[B2GP-PLYP-D3(BJ)//ωB97X-D3(BJ)] the gas-phase dissociation Al(iBu)3 → Al(iBu)2 + iBu (remark: not checked against measurements): BDE at 0 K = 3.34 eV
[B2GP-PLYP-D3(BJ)//ωB97X-D3(BJ)] BO + I channel of gas-phase BOI dissociation (remark: not checked against measurements): BDE at 0 K = 3.59 eV
[r²SCAN-D4//ωB97X-D3(BJ)] gas-phase dissociation Ga(acac)2 → Ga(acac) + acac, acac: acetylacetonato (remark: not checked against measurements): BDE at 0 K = 2.19 eV
[ωB97M-V//ωB97X-D3(BJ)] gas-phase dissociation GaMe(NiPr2) → GaMe + NiPr2 (remark: not checked against measurements): BDE at 0 K = 1.41 eV